Computed values

[LDA on r2SCAN+rVV10 geometries] a shorted capacitor of polar (Pca21) ZrO2 (001) between W(110) electrodes, 8 cation planes thick, bcc W strained to fit the film, abrupt single-domain model, polarization counted from cubic fluorite, with 1/2 F added for each outermost cation at its top interface, at the bottom electrode (remark: the same calculation in r2SCAN+rVV10 missed its lab check; includes any change in the interface's bonding): change in electron Schottky barrier height on polarization reversal (P away from minus toward the electrode) = -0.27 eV
[rev-vdW-DF2] reaction TiCl4* → TiCl3* + Cl* on Al-terminated γ-TiAl(110) precovered with 3.7 CH3CH(CH2)CH3 per nm², 1.37 nm² cell (remark: this method missed its lab check on clean surfaces' barriers; the layer rearranges into a higher form than its reference, and a lower one may exist; the barrier may be too high, as the path starts above the reactants' lowest state; the surface itself rearranges; may include a further rebuilding of the surface): E_a from the adsorbed reactant = 0.38 eV
[r2SCAN + Landauer transport] C impurity at the fcc Ir Σ9 (114)[1-10] symmetric tilt GB, interstitial, 0.8 solute atoms per nm² (remark: this method missed its lab check on pure metals' clean boundaries; a lower structure may exist; may not be converged): increase in resistance-area product over the clean boundary = 0.032 fΩ m², RA product = 0.582 fΩ m², 1 − T̄ (T̄ = mean electron transmission probability) = 54.3 %, G/A (Landauer) = 0.9330 ×10¹⁵ S/m²
[GGA-PBEsol] polar orthorhombic (Pca21) HfO2 with Mg on 3.12% of the cation sites and Mo on 3.12% of the cation sites, stress-free, one quasi-random Hf30MgMoO64 cell, uniform polarization reversal with the polar and spacer layers swapping roles (remark: the same calculation in r2SCAN+rVV10 missed its lab check; another path to the same state is lower; real films switch at far lower fields): intrinsic coercive field from the maximum slope of the switching path, forward = 12.9 MV/cm, intrinsic coercive field for backward switching, from the steepest slope of the energy path = 12.6 MV/cm
[HSE] rutile TiO2 [P42/mnm], Mg on Ti's site, net spin 1 μB at charge -1 and 0 μB at charge -2 (remark: one charge is never the lowest (negative U); depends on the cell's size): total mass-weighted distortion ΔQ (-1/-2) = 3.63 amu^½ Å, largest shift in atomic position between the relaxed -1 and -2 charge states = 0.27 Å
[a collision-limit estimate on CCSD(T)//PBE0-D3(BJ) with Lindemann falloff] gas-phase reaction RhF6 → RhF5 + F (remark: not checked against measurements; the program warned about an electronic state): log₁₀ k_ub (s⁻¹), upper bound at T = 300 °C and p(N2) = 100 Pa = 0.7
[rev-vdW-DF2] bare Co(0001), ordered monolayer of the thiol C6H5F9S (R-SH → RS* + ½ H2, R = 1H,1H,2H,2H-perfluorohexyl), 3.17 molecules per nm², 1 per cell (remark: this kind of calculation missed its lab check): monolayer thickness (top atom of the uncoated surface to top atom of the molecules, excluding H) = 8.4 Å
[r2SCAN molecular dynamics] Cu(111) without adsorbates, one impact of a neutral 50 eV Ar atom, incident at 30° from the normal, on a line that passes 0.44 Å from Cu at the top and 1.77 Å from Cu at the top, slab at 0 K, depths below the host's highest atom, negative above it (remark: one trajectory, not a mean): projectile–nearest-atom separation at 23.6 fs = 1.27 Å, projectile–nearest-atom separation at 32.6 fs = 2.40 Å, projectile–nearest-atom separation at 48.4 fs = 2.40 Å, projectile–nearest-atom separation at 64.5 fs = 3.08 Å, projectile–nearest-atom separation at 72.5 fs = 3.56 Å, projectile–nearest-atom separation at 88.5 fs = 4.32 Å
[RPBE-D3(0) on r2SCAN+rVV10 geometries] one O2 molecule on free-standing monolayer 1H-MoS2 with one Mo vacancy (remark: r2SCAN+rVV10 missed its lab check on the few such cases measured; one such state, which may not be the lowest): ΔE for dissociative chemisorption from the free gas = -0.92 eV
[a mean-field microkinetic model on r2SCAN+rVV10//rev-vdW-DF2 (worse than guessing on published processes)] thermal ALD of TiSi2 on Si/Ti-terminated C54-TiSi2(131) (axes a < b < c) from Ti(C6H6)2, then SiH3N(CH3)2, doses: 10 Pa for 2 s then 100 Pa for 10 s, with 5 s purges (remark: this model missed its lab check; the model has no sink for the precursor's carbon, so any that stays limits growth; saturation is unsure, as dense layers rebuild the surface; no growth of TiSi2, with solid SiC favoured; that may be false, as this functional puts deposition too far uphill): net GPC (Si, 200 °C) = 0.00 atoms/nm², net GPC (Ti, 200 °C) = 0.00 atoms/nm², net GPC (Si, 300 °C) = 0.00 atoms/nm², net GPC (Ti, 300 °C) = 0.00 atoms/nm², net GPC (Si, 400 °C) = 0.00 atoms/nm², net GPC (Ti, 400 °C) = 0.00 atoms/nm²
[r²SCAN] SiC (silicon carbide) [P6_3mc], W substituting for Si at the 90° Si-core basal Shockley partial, 4H polytype, Burgers vector 1/3⟨1-100⟩, line along ⟨11-20⟩, glide plane (0001), core structure: glide set, with the double-period reconstruction, one defect per 12.3 Å of line (remark: this method missed its lab check in Si): defect–dislocation interaction energy, attraction counted as positive, Fermi energy 0.48 eV above the valence band edge = 0.86 eV, defect–dislocation interaction energy, attraction counted as positive, Fermi energy 2.4 eV above the valence band edge = 1.27 eV
[rev-vdW-DF2] bare AlN(10-10), ordered monolayer of the amine C10H6F17N (R-NH2 → RNH2*, R = 1H,1H,2H,2H-perfluorodecyl), 2.16 molecules per nm², 1 per cell (remark: this kind of calculation missed its lab check; such changes were mostly too negative; protons moved, so the layer isn't quite the equation's product): coating-induced work function change Δφ from the vacuum level shift under flat-band conditions = -0.89 eV
[LAK on r2SCAN geometries] amorphous In-Ga-Zn oxide (In:Ga:Zn = 1:2:1), O atom (neighbours Ga at 1.83 Å (which has 4 O), Zn at 1.97 Å (5 O), In at 2.05 Å (5 O); 3.6 Å from the defect) at an O vacancy (charge 0; the missing O was bonded to 2 Ga and 2 Zn; nearest metals Ga at 1.3 Å, Zn at 1.8 Å, Zn at 2.0 Å, Ga at 2.4 Å and Ga at 3.2 Å) (remark: such values missed their lab check; a learned potential made the glass; includes a lasting rearrangement of the glass): ¹⁷O quadrupolar coupling constant C_Q = 3.83 MHz, quadrupole asymmetry parameter η = 0.52
[r2SCAN-D4//ωB97X-D3(BJ)] the gas-phase ion-pair formation e⁻ + ScCl2(OSiMe3) → ScCl(OSiMe3)⁺ (rearranged) + Cl⁻ + e⁻ (remark: not checked against measurements): 0 K thermochemical threshold energy = 7.66 eV
[r2SCAN on r2SCAN+rVV10 geometries] CoSi2(111) (bare, Si-Co-Si termination), Sn atom (in Cl2Sn; bonded to 2 Cl, and to Co of the surface) of reacted SnCl4 (split into Cl2Sn (on Co and Si) and 2 × Cl (on Co and Si)), coverage 0.91 per nm² (remark: other products may be lower): ground-state partial charge on Sn from Bader analysis = 0.87 e, Bader charge on Sn in the core-hole state, including the charge of the hole = 0.81 e, Bader electron gain ΔN of the adsorbate in response to core ionization (overestimates the transferred charge) = 1.01
[DD-PBE0 on HSE06 geometries] ferroelectric orthorhombic hafnium oxide, pair made of hydrogen at an interstitial site and a silicon dopant on a hafnium site, charge 0, spin 1/2, about C1 symmetry, nucleus: O with 1 H at 1.00 Å and 3 Hf at 2.16 to 2.26 Å, 2.8 Å from the atom with the most spin (remark: this charge is never the stable one; the electron may be partly the host's own): ¹⁷O A_iso = -65.2 MHz, ¹⁷O dipolar hyperfine coupling T (A∥ = a_iso + 2T) = -15.7 MHz, ¹⁷O nuclear quadrupole coupling e²Qq/h = -5.39 MHz, N↑ − N↓ in the atom's Voronoi cell = 0.086 electrons